DFT results

1. C13H12N4O (No. 4): r2SCAN+rVV10 electron occupation of the 2p subshell per nitrogen atom 3.4, band center ε_2p − E_VBM of occupied N states -4.07 eV
2. FeRh2Al8 (No. 71): DFT-r2SCAN electron occupation of the 3d subshell per iron atom 7.0, iron 3d band centre (filled states only, Fermi level at zero) -2.23 eV, electron occupation of the 4d subshell per rhodium atom 8.5, rhodium 4d band centre (filled states only, Fermi level at zero) -3.58 eV, electron occupation of the 3p subshell per aluminum atom 2.2, aluminum 3p band centre (filled states only, Fermi level at zero) -4.41 eV
3. Sc2HfS4 (No. 65): DFT-r2SCAN electron occupation of the 3d subshell per scandium atom 1.8, electron occupation of the 5d subshell per hafnium atom 2.9, electron occupation of the 3p subshell per sulfur atom 4.7, sulfur 3p band centre (filled states only, Fermi level at zero) -4.85 eV
4. Ba2FeV2O8(OH) (No. 11): r2SCAN+U electron occupation of the 5p subshell per barium atom 5.9, band center ε_5p − E_VBM of occupied Ba states -9.94 eV, electron occupation of the 3d subshell per iron atom 5.6, band center ε_3d − E_VBM of occupied Fe states -5.57 eV, electron occupation of the 3d subshell per vanadium atom 3.0, band center ε_3d − E_VBM of occupied V states -2.79 eV
5. C16H15BrCl3NO2 (No. 2): r2SCAN+rVV10 electron occupation of the 2p subshell per carbon atom 2.7, band center ε_2p − E_VBM of occupied C states -5.32 eV, electron occupation of the 1s subshell per hydrogen atom 0.6, band center ε_1s − E_VBM of occupied H states -6.10 eV, electron occupation of the 2p subshell per oxygen atom 4.7, band center ε_2p − E_VBM of occupied O states -4.19 eV
6. NbRuRhAu (No. 47): DFT-r2SCAN electron occupation of the 4d subshell per niobium atom 4.1, niobium 4d band centre (filled states only, Fermi level at zero) -3.25 eV, electron occupation of the 4d subshell per ruthenium atom 7.4, ruthenium 4d band centre (filled states only, Fermi level at zero) -2.44 eV, electron occupation of the 4d subshell per rhodium atom 8.3, rhodium 4d band centre (filled states only, Fermi level at zero) -2.84 eV
7. LiTl2MnF6 (No. 139): r2SCAN+U electron occupation of the 6s subshell per thallium atom 1.9, band center ε_6s − E_VBM of occupied Tl states -1.93 eV, electron occupation of the 6p subshell per thallium atom 0.5, band center ε_6p − E_VBM of occupied Tl states -3.56 eV, electron occupation of the 3d subshell per manganese atom 4.8, band center ε_3d − E_VBM of occupied Mn states -3.70 eV
8. C6H8N2O6 (No. 15): r2SCAN+rVV10 electron occupation of the 2p subshell per nitrogen atom 3.3, band center ε_2p − E_VBM of occupied N states -3.53 eV
9. SrGaGe (No. 156): DFT-r2SCAN electron occupation of the 4p subshell per germanium atom 3.3, germanium 4p band centre (filled states only, Fermi level at zero) -3.01 eV
10. La2Ir4GeAs3 (No. 115): DFT-r2SCAN electron occupation of the 4s subshell per germanium atom 1.4, germanium 4s band centre (filled states only, Fermi level at zero) -9.31 eV, electron occupation of the 4p subshell per germanium atom 2.7, germanium 4p band centre (filled states only, Fermi level at zero) -3.89 eV, electron occupation of the 4s subshell per arsenic atom 1.5, arsenic 4s band centre (filled states only, Fermi level at zero) -12.35 eV
11. BiSb (Imm2): r2SCAN+rVV10 electron occupation of the 5p subshell per antimony atom 3.3, antimony 5p band centre (filled states only, Fermi level at zero) -2.70 eV
12. Hf3Pd4Sb4 (No. 121): DFT-r2SCAN electron occupation of the 5p subshell per antimony atom 3.7, band center ε_5p − E_VBM of occupied Sb states -3.08 eV
13. CuU3O10 (No. 2): r2SCAN+U electron occupation of the 3d subshell per copper atom 9.1, band center ε_3d − E_VBM of occupied Cu states -3.31 eV, electron occupation of the 6d subshell per uranium atom 1.6, band center ε_6d − E_VBM of occupied U states -3.68 eV, electron occupation of the 5f subshell per uranium atom 2.5, band center ε_5f − E_VBM of occupied U states -2.30 eV
14. V3SnN (No. 63): DFT-r2SCAN electron occupation of the 3d subshell per vanadium atom 3.8, vanadium 3d band centre (filled states only, Fermi level at zero) -2.10 eV, electron occupation of the 5s subshell per tin atom 1.4, tin 5s band centre (filled states only, Fermi level at zero) -8.40 eV, electron occupation of the 5p subshell per tin atom 3.1, tin 5p band centre (filled states only, Fermi level at zero) -3.44 eV
15. Ca3Cu2Zn2Si4 (No. 71): DFT-r2SCAN electron occupation of the 3d subshell per copper atom 9.8, copper 3d band centre (filled states only, Fermi level at zero) -3.38 eV, electron occupation of the 3d subshell per zinc atom 10, zinc 3d band centre (filled states only, Fermi level at zero) -7.65 eV, electron occupation of the 3p subshell per silicon atom 3.9, silicon 3p band centre (filled states only, Fermi level at zero) -2.60 eV
16. Na3Mg2RhO6 (No. 12): DFT-r2SCAN electron occupation of the 4d subshell per rhodium atom 6.7, band center ε_4d − E_VBM of occupied Rh states -4.18 eV, electron occupation of the 2p subshell per oxygen atom 5.2, band center ε_2p − E_VBM of occupied O states -2.69 eV